Formula; Case; Method; Remark; F trapping energy relative to the F interstitial 6.0 Å into Al0.25Ga0.75N (positive = bound), E_F at the gap center of Al0.25Ga0.75N [eV]; Binding energy (bound if positive) versus interstitial F at a depth of 6.0 Å in Al0.25Ga0.75N, Fermi energy at the CBM of Al0.25Ga0.75N [eV]
•N≡Ga3 dangling bond with an added F, near the interface of Si3N4 on polar-face Al0.25Ga0.75N; 1.0 Å into the Al0.25Ga0.75N from interface 2, the N face, (000-1), of Al0.25Ga0.75N against Si3N4; hybrid DFT (HSE06); "one site in one model; the site was built around H, so may be tight; a lower structure may be missing; the passivant doesn't stay bonded at the defect; the defect moves or rebonds away from this site; its depth differs with its charge; not checked against measurements"; 1.25; 1.06